Crystal	Symmetry	Case	Functional	Remark	Result
clean Ge(001)-2×1, strained by −1.5% in its plane	-	reaction PH3(g) → PH2* + H* (dissociative adsorption) at the two atoms of one dimer (bare Ge and bare Ge), 2.48 nm² cell	rev-vdW-DF2//r2SCAN+rVV10	r2SCAN+rVV10 missed its lab check on barriers	surface reaction barrier from the adsorbed reactant, E_act 0.92 eV; ΔETS with reactants at infinite separation as reference 0.09 eV; activation energy of the reverse reaction 1.27 eV
gas-phase dissociation Ru(Me-amd)2(CO)⁺ → Ru(Me-amd)2⁺ + CO	-	Me-amd: N,N'-dimethylacetamidinato	ωB97M-V//ωB97X-D3(BJ)	not checked against measurements; a ground state's spin is unsure	dissociation energy at 0 K 1.24 eV
GaAs	-	interstitial K, with the pure elements as reservoirs	r2SCAN with HSE06 band edges	a lower state may be missing; not checked against measurements	ΔHf (EF = E_VBM + Eg/2) 2.45 eV; energetically most favorable charge state, Fermi level halfway between VBM and CBM 1 e
CH3NCCH2 adsorbed on Si-terminated NiSi2(111)	-	-	detailed balance with unit sticking on RPBE//rev-vdW-DF2	the same calculation in rev-vdW-DF2 missed its lab check on binding energies	log10 of the rate constant for desorption in s⁻¹ at 200 °C 7.9; log10 of the rate constant for desorption in s⁻¹ at 300 °C 9.8; log10 of the rate constant for desorption in s⁻¹ at 400 °C 11.1
amorphous Si2N2O with 1.7 NH2, 3.4 OH and 3.4 NH per nm²	-	reaction N-H* + Si3H8 → N-SiH2(SiH3)* + SiH4, 1.18 nm² cell	rev-vdW-DF2//r2SCAN+rVV10	not checked against measurements; its edge-sharing tetrahedra may be unusually reactive; one patch of a glass that a learned potential made; the slab has a lower form	final-state energy with products adsorbed, relative to reactants at infinite separation -0.68 eV; E(separated products) − E(separated reactants) -0.42 eV; reaction energy for desorption of the gaseous product 0.26 eV
amorphous In-Ga oxide (In:Ga = 3:1)	-	O atom (neighbours In at 2.11 Å (which has 6 O), In at 2.16 Å (6 O), In at 2.30 Å (5 O), In at 2.64 Å (6 O); 2.58 Å from the defect) at interstitial H (charge -1; as H on metal; nearest metals In at 1.8 Å, In at 2.2 Å, In at 2.5 Å, In at 3.0 Å and In at 3.1 Å)	r²SCAN	such values missed their lab check; a learned potential made the glass; usually not the lowest form at this charge	¹⁷O quadrupole coupling constant (C_Q) -2.36 MHz; asymmetry parameter η of the electric field gradient tensor 0.57
Si	-	Te–vacancy pair, in the lowest form on its migration path	r²SCAN	this method missed its lab check	lowest eigenvalue of the elastic dipole tensor in charge state 0 (positive for lattice expansion) -3.6 eV; middle principal value of the elastic dipole tensor Pij at q = 0 (positive = expands the crystal) -3.6 eV; largest eigenvalue of the defect force-dipole tensor at charge 0 (positive when the defect expands the lattice) 1.8 eV
amorphous In-Ga-Zn oxide (In:Ga:Zn = 1:3:2)	-	O atom (bonded to 1 In, 1 Ga and 1 Zn at 1.83 to 2.09 Å), defect-free, quenched sample 3	LAK on r2SCAN geometries	such values missed their lab check; a learned potential made the glass	¹⁷O quadrupole coupling constant (C_Q) 4.83 MHz
gadolinium-doped ZrO2 in the polar Pca2_1 phase, Gd on 6.25% of cation sites with compensating V_O on 1.56% of O sites	-	clamped to the polar phase's (001) plane at -2% biaxial strain, in its own lowest orientation, one quasi-random Zr30Gd2O63 cell	r²SCAN	not checked against measurements	ΔE relative to the polar Pca2_1 film -24.3 meV per formula unit
the gas-phase ion-pair formation e⁻ + SnH2(py) → SnH(py)⁺ + H⁻ + e⁻	-	py: pyridine	r2SCAN-D4//ωB97X-D3(BJ)	not checked against measurements	thermodynamic energy threshold E_thr at 0 K 7.75 eV
the reaction SiBr2* → SiBr* + Br* on Si-terminated Mo3Si(110)	-	-	optB88-vdW//rev-vdW-DF2	not checked against measurements	reaction energy at infinite separation of the adsorbed species -0.05 eV
gas-phase dissociative electron attachment e⁻ + WOF4(OMe2) → WF4(OMe2)⁻ (as loosely held pieces) + O	-	-	PBE0-D3(BJ)//ωB97X-D3(BJ)	not checked against measurements	thermodynamic energy threshold E_thr at 0 K 5.70 eV
Al-site P at the coincidence interface of Al3Sc(111) on O-terminated α-quartz SiO2(0001)	-	one solute atom per 0.87 nm², matched at 3:4 surface cells, rotated by 30°, SiO2 strained by 1.7% and 1.7%	r²SCAN	not checked against measurements; an idealized interface, with no sites tried inside the SiO2; the partner has distorted; a lower structure may exist	solute binding energy at the most stable site relative to a substitutional site in bulk Al3Sc, negative if bound -1.95 eV
two-atom system of uncharged Se and Sr in free space	-	lowest electronic state found, spin-unrestricted	scalar-relativistic CCSD(T)	unlike r2SCAN's	difference between the numbers of majority- and minority-spin electrons at 1.2 Å 0.00; difference between the numbers of majority- and minority-spin electrons at 1.3 Å 0.00
wurtzite GaN doped with 33.3% La on the cation sites	-	stress-free, one quasi-random Ga32La16N48 cell, single domain	r²SCAN	not checked against measurements	C11 176 GPa; C12 100 GPa; C13 99 GPa; C33 209 GPa; C44 36 GPa
gaseous NHNH	-	10 Pa in 100 Pa of N2	unimolecular rate theory on ωB97M-V//PBE0-D3(BJ)	this method missed its lab check on main-group rates; faster routes may be missing	log10 of the upper limit to the total single-step unimolecular decomposition rate in s⁻¹ at 100 °C -26.1; log10 of the upper limit to the total single-step unimolecular decomposition rate in s⁻¹ at 200 °C -18.5; log10 of the upper limit to the total single-step unimolecular decomposition rate in s⁻¹ at 300 °C -13.5; log10 of the upper limit to the total single-step unimolecular decomposition rate in s⁻¹ at 400 °C -10.0
gallium zinc oxide (amorphous, 1 Ga per 5 Zn)	-	Ga atom (bonded to 4 O; 3.52 Å from the defect) at an O vacancy holding two H (charge 0; as two H on metals; the missing O was bonded to 4 Zn; nearest metals Zn at 1.7 Å, Zn at 1.8 Å, Zn at 2.8 Å, Zn at 2.9 Å and Zn at 3.7 Å)	r²SCAN	not checked against measurements; a learned potential made the glass; with the core hole its sign may differ	initial-state contribution to the Ga 1s binding energy shift from the average over Ga atoms in the defect-free film -0.40 eV; ΔEB(Ga 1s, initial state) with respect to the same site in the defect-free cell 0.03 eV
amorphous Si3N4 with surface densities of 4.3 NH2 and 4.3 NH per nm²	-	reaction [C2H3O2]* + TiCl4 → Cl* + [C2H3O2]TiCl3 at a full inhibitor layer of acetic acid (bound by AcOH + NH2* → C2H3O2* + NH3; 4.3 per nm²), less one molecule per cell,, 1.16 nm² cell, gas at 10 Pa	transition-state theory on rev-vdW-DF2//r2SCAN+rVV10	not checked against measurements; its edge-sharing tetrahedra may be unusually reactive; one patch of a glass that a learned potential made; the slab has a lower form; with estimated vibrations	log10 of the rate constant from the adsorbed state in s⁻¹ at 250 °C -6.9
reaction Ru(EtCp)* + H* → Ru* + EtCpH* on Ru(10-11)	-	EtCpH: 1-ethylcyclopentadiene	harmonic transition-state theory on r2SCAN+rVV10//rev-vdW-DF2	the same calculation in rev-vdW-DF2 missed its lab check on barriers; the saddle is only one stage's, and another may be higher; DFT didn't follow the whole path	log10 of the forward rate coefficient in s⁻¹ per surface site at 200 °C, for unit coverages of the reactants -14.0; log10 of the forward rate coefficient in s⁻¹ per surface site at 300 °C, for unit coverages of the reactants -9.5; log10 of the forward rate coefficient in s⁻¹ per surface site at 400 °C, for unit coverages of the reactants -6.4; log₁₀(k_−1/s⁻¹), reverse step, per site with θ = 1 for each reacting adsorbate, T = 300 °C -3.7
c-BP	-	B-site W, charge -1, no free-carrier scattering, 1e20 defects/cm³	PBEsol (partly with r2SCAN force constants) + T-matrix and Boltzmann transport	the same calculation in r2SCAN missed its lab check on dopants that give free carriers; from a small supercell, whose images affect the defect strongly	mean defect scattering rate of 1.5 THz phonons 2.3 ns⁻¹; mean defect scattering rate of 2 THz phonons 14 ns⁻¹; mean defect scattering rate of 3 THz phonons 1000 ns⁻¹; mean defect scattering rate of 4 THz phonons 79 ns⁻¹; mean defect scattering rate of 6 THz phonons 130 ns⁻¹; mean defect scattering rate of 8 THz phonons 160 ns⁻¹
quartz (SiO2)	P3221, #154	Si-site Be, net spin 1 μB at charge +1 and 0 μB at charge 0	HSE	the same atoms are lower as another defect; the spin is unsure	mass-weighted displacement ΔQ between charge states +1 and 0 2.88 amu^½ Å; largest single-atom relaxation between charge states +1 and 0 0.29 Å
cubic CoSi2	Fm-3m, #225	Si-site Pt	r²SCAN	-	net Bader charge of platinum -0.69 e; μ(Pt) 0.0 μB; relaxation volume ΔV_rel 5.5 Å³; d_min(Pt-Co) 2.36 Å; d_min(Pt-Si) 2.70 Å
breaking of the silicon–oxygen bond of Si(OH)3-OSiH3, a cluster mimicking SiO2, by the F⁻ anion with the NH4⁺ cation in water	-	3 further explicit waters, etchant at 1 mol/L, its parts already together, associative path	ωB97M-V/SMD//B3LYP-D4	this method missed its lab check	electronic energy of the reactant complex relative to the isolated reactants -61.3 kJ mol⁻¹; electronic energy change from the separated reactants to the first transition state (forming the Si-F bond) -36.9 kJ mol⁻¹; adduct-intermediate electronic energy measured from the reactants at infinite separation -60.8 kJ mol⁻¹; electronic energy of the silicon–oxygen bond cleavage transition state (TS2) referenced to the infinitely separated reactants -13.3 kJ mol⁻¹; electronic energy of the post-reaction complex with respect to the separated reactants -37.2 kJ mol⁻¹
indium gallium oxide (amorphous, 1 In per 5 Ga)	-	O atom (bonded to 2 In and 1 Ga; 3.56 Å from the defect) at an O vacancy (charge +2; the missing O was bonded to 2 In and 2 Ga; nearest metals Ga at 2.0 Å, In at 2.4 Å, In at 3.0 Å, Ga at 3.1 Å and In at 3.3 Å)	r²SCAN	not checked against measurements; a learned potential made the glass; includes a lasting rearrangement of the glass; without the cell's charged background, about 0.2 eV higher per unit of positive charge; with the core hole its sign may differ	initial-state contribution to the O 1s binding energy shift from the average over O atoms in the defect-free film -0.15 eV; ΔEB(O 1s, initial state) with respect to the same site in the defect-free cell 0.01 eV